Task: estimate the r²SCAN + T-matrix and Boltzmann transport result for substitutional S (SSi) in c-silicon ([defect] = 1×10²⁰ cm⁻³, q = +2, ignoring scattering from mobile carriers) (remark: this method missed its lab check on dopants that give free carriers).
Answer: relative decrease in lattice thermal conductivity κL at 300 K 25 % and 1/κ_defective − 1/κ_pristine at 300 K 2.0 m K/kW